{"formula": "layered LiRhO₂", "sg": "#166", "xc": "HSE06", "calculated direct gap Eg^dir [eV]": 3.39, "bandgap calculated with spin–orbit coupling (SOC) [eV]": 3.36}